Calculated properties

- cubic CdTe, H at an interstitial site: DD-RSH-CAM r_min(H–Te), charge state q = +1 1.66 Å, r_min(H–Cd), charge state q = -1 1.97 Å